DFT results

| Compound | Space group | Case | Method | Remark | Result |
|---|---|---|---|---|---|
| NbPt$_2$ | Fd$\bar{3}$m | - | revTPSS | - | average DOS within approximately ±0.2 eV of the Fermi level 1.145 states/eV per atom |
| La$_2$HfRh$_4$Pb$_3$ | P$\bar{4}$m2 | - | BEEF-vdW | - | average DOS within approximately ±0.2 eV of the Fermi level 0.709 states/eV per atom |
| ScRhGe | P-62m | - | WC | - | average DOS within approximately ±0.2 eV of the Fermi level 0.419 states/eV per atom |
| Au$_3$BiS$_4$ | C2/m | - | r²SCAN | - | average DOS within approximately ±0.2 eV of the Fermi level 0.162 states/eV per atom |
| diiron silicide | P$\bar{3}$m1 | +0.8% [0001] uniaxial strain | LDA+SOC | - | average DOS within approximately ±0.2 eV of the Fermi level 0.700 states/eV per atom; largest atomic spin magnetic moment 2.398 μB; maximum absolute m$_{orb}$ over all atomic sites 0.049 μB |
| PdPbI$_6$ | R$\bar{3}$m | (0001) biaxial strain, ε$_∥$ = +1.5%, ε$_⊥$ = 0 | GGA-PBEsol | doubtful: the average over energy may be far from the value at the Fermi level itself, and can even change the other way | average DOS within approximately ±0.2 eV of the Fermi level 0.476 states/eV per atom |
| LuScSi | I4/mmm | - | PBEsol+SOC | doubtful: the average over energy may be far from the value at the Fermi level itself, and can even change the other way | average DOS within approximately ±0.2 eV of the Fermi level 1.213 states/eV per atom |
| Ag$_4$BaAs$_2$ | R$\bar{3}$m | - | r²SCAN | - | average DOS within approximately ±0.2 eV of the Fermi level 0.087 states/eV per atom |